Calculated properties

At the DFT-r2SCAN level, CsCl-type KH [Pm-3m] (-2.4% biaxial strain in the (001) plane) shows a static dielectric constant ε<sub>0</sub> of 8.8.

At the DFT-PBEsol level, Au<sub>3</sub>AsTe<sub>4</sub> [I-42m] (biaxially strained by +0.75% in the (001) plane) shows a DOS near E<sub>F</sub> (about ±0.2 eV) of 0.442 states/eV per atom, an energy relative to the unstrained structure of 0.371 meV per atom and an avg. in-plane stress (+ = tension) of 0.260 GPa.

According to DFT-PBEsol, Zr2S [P-3m1] has a cell volume per atom of 19.7 Å³ per atom.

At the DFT-PBEsol level, V2SiO5 [I41/amd] (-1.5% uniaxial strain along [001]) shows a cell volume per atom of 10.9 Å³ per atom.

According to MACE-MPA-0 (machine-learned potential), NiAlGe (nickel aluminum germanide) [P4/nmm] has a cell volume per atom of 14.6 Å³ per atom.

According to DFT-r2SCAN, the La-Au-Zn-Al compound LaAuZnAl<sub>2</sub> [I-4m2] has a DOS near E<sub>F</sub> (about ±0.2 eV) of 0.372 states/eV per atom, a Drude plasma energy ħω_p averaged over directions of 5.380 eV, a ħω_p,ab of 5.216 eV, a Drude plasma energy ħω_p along the c axis of 5.694 eV, a direction-averaged ρλ of 14.18 10⁻¹⁶ Ω m² and a ρλ figure of merit for basal-plane transport of 15.44 10⁻¹⁶ Ω m².

According to DFT-PBEsol, α-Ti [P6<sub>3</sub>/mmc] has a min. optical phonon freq. at Γ (imag. as negative) of 128.2 cm-1.

At the DFT-PBEsol level, Ir3Zn [I4/mmm] shows a cell volume per atom of 13.8 Å³ per atom.

According to DFT-HSE06, monoclinic AlNbO<sub>4</sub> has a calculated E<sub>g</sub>^dir of 5.362 eV.

At the DFT-r2SCAN level, ordered Ga<sub>1.5</sub>Al<sub>1.5</sub>P<sub>2</sub>Bi [Pmm2] shows an E<sub>form</sub> of -0.35 eV per atom.

At the DFT-PBEsol level, Al2AsSb [P3m1] (-2.4% biaxial strain in the (10-10) plane) (remark: doubtful) shows a c-axis lattice thermal conductivity at 300 K of 15.38 W/(m·K).

At the DFT-r2SCAN level, Sc<sub>2</sub>GaP (scandium gallium phosphide) [R-3m] shows a DOS near E<sub>F</sub> (about ±0.2 eV) of 0.398 states/eV per atom, an average Fermi velocity of 5.747 10⁵ m/s, a Drude plasma energy ħω_p averaged over directions of 4.437 eV, a ħω_p,ab of 4.716 eV, a Drude plasma energy ħω_p along the c axis of 3.819 eV and a direction-averaged ρλ of 15.72 10⁻¹⁶ Ω m².

At the DFT-PBEsol level, the Mo-Cu compound MoCu<sub>3</sub> [P4/mmm] shows a ρλ figure of merit for basal-plane transport of 6.639 10⁻¹⁶ Ω m² and a c-axis resistivity–mean free path product of 15.32 10⁻¹⁶ Ω m².

According to DFT-r2SCAN, PbSi<sub>2</sub>CGe<sub>2</sub> [P3m1] (+3% biaxial strain in (11-20), no Poisson relaxation) has a DOS near E<sub>F</sub> (about ±0.2 eV) of 0.062 states/eV per atom, an energy relative to the unstrained structure of 21.84 meV per atom and an avg. in-plane stress (+ = tension) of 5.308 GPa.

According to DFT-PBEsol, the Nb-Au compound Nb<sub>3</sub>Au [P4/mmm] has an elastic-constant Debye temperature T<sub>D</sub> of 282.8 K. As measured, Nb3Au (A15, Pm-3n) has a Debye temperature of 280 K (calorimetric).

At the PET-OMat-S+D3(BJ) (machine-learned potential) level, ordered CuScS<sub>0.5</sub>Te<sub>1.5</sub> [C2] shows a cell volume per atom of 22.2 Å³ per atom.